Simulation summary

zinc blende GaAs, N(As)–V(Ga) complex, charge -2, spin 1/2, about C1 symmetry, nucleus: As with 4 Ga at 2.45 to 2.50 Å, 4.16 Å from the atom with the most spin | PBEsol on HSE06 geometries | quadrupole coupling eQVzz/h of ⁷⁵As: 11.9 MHz | net spin on the atom (in its Voronoi cell): 0.039 electrons
diamond cubic Si (space group Fd-3m), As(Si)–Zn(Si) complex, charge +1, spin 1, about C3v symmetry, nucleus: As with 3 Si at 2.39 Å and 1 Zn at 2.44 Å, part of the defect, 2.44 Å from the atom with the most spin | DD-PBE0 on HSE06 geometries (remark: the ground state is unsure; probably depends on the cell's size) | quadrupole coupling eQVzz/h of ⁷⁵As: -101 MHz | net spin on the atom (in its Voronoi cell): 0.011 electrons
α-quartz SiO2 (space group P3221), As(Si)–V(Si) complex, charge 0, spin 1/2, about C1 symmetry, nucleus: As with 4 O at 1.60 to 1.73 Å, part of the defect, 3.85 Å from the atom with the most spin | PBEsol on HSE06 geometries | quadrupole coupling eQVzz/h of ⁷⁵As: -109 MHz | net spin on the atom (in its Voronoi cell): 0.000 electrons
m-HfO2, point defect As(Hf), charge -2, spin 1/2, about C1 symmetry, nucleus: As with 2 O at 1.85 to 1.86 Å, part of the defect and with the most spin | DD-PBE0 on HSE06 geometries (remark: this charge is never the stable one) | quadrupole coupling eQVzz/h of ⁷⁵As: -271 MHz | net spin on the atom (in its Voronoi cell): 0.612 electrons